r2SCAN+rVV10 gives the band of the umbrella of CH3 bonded to C (mixed with the wag of CH2 bonded to C and N; one mode per cell) at the reacting site after the step Si-H* + Hf(NEtMe)4 → Si-NEtMe* + HfH(NEtMe)3 on (2×1)-reconstructed Si(100) surface with each dimer atom capped by a single H (supercell cross-section 1.2 nm²) (remark: the product may have lower forms) a vibrational frequency in the harmonic approximation of 1389 1/cm. rev-vdW-DF2 gives the band of the Si-O stretch of OH bonded to Si (mixed with the motion of the slab's own bonds; bend of OH bonded to Si; one mode per cell) at the reacting site after the step O-H* + O-SiCl3* → (O)2SiCl2* + HCl (earlier: SiCl4 binds at O-H and loses Cl as HCl) on amorphous SiO2 slab bearing 4.1 OH per square nanometer of surface (supercell cross-section 1.5 nm²) (remark: such values missed their lab check in r2SCAN+rVV10; one small patch, and a learned potential made the glass; the product may have lower forms) a vibrational frequency in the harmonic approximation of 999 1/cm.